{"compound": "Mg2Zn3Al2", "system": "(010) film, about 10 Å thick (on the ordered crystal's own axes)", "method": "DFT (PBEsol)", "E_vac − EF [eV]": 4.19}
{"compound": "CdFe2O4", "space_group": "I41/amd", "method": "DFT-LDA", "computed gap between the highest occupied and lowest unoccupied levels [eV]": 0.061}
{"compound": "Ti2NbRh3", "space_group": "P4/mmm, No. 123", "system": "neutral niobium vacancy, 24 atoms per supercell, pure elements as reference", "method": "rMS-RPBEl", "remark": "doubtful: it includes the strain energy of another functional's geometry", "formation enthalpy [eV]": 2.24}
{"compound": "AuAsTe4(010)", "space_group": "C2/m, No. 12", "system": "8.4 Å thick film", "method": "r2SCAN+SOC", "computed VBM–CBM gap [eV]": 0.00}